Q: What does r²SCAN give for Rb2Sn2PBi (space group P3m1, no. 156)?
A: The incompressibility is 25 GPa.